DFT results

[r2SCAN on HSE06 geometries] gallium nitride, Ga-site Zn, charge 0, spin 1/2, about Cs symmetry, nucleus: Ga with 4 N at 1.93 to 1.95 Å, 1.94 Å from the atom with the most spin, mean of 2 alike (remark: the isotropic part lacks core polarization; in a test radical the isotropic part was over 25% off the all-electron value): isotropic hf interaction constant a of ⁶⁹Ga = -66.0 MHz, Ga-69 dipolar hyperfine constant A_dip (A∥ = A_iso + 2A_dip) = 1.67 MHz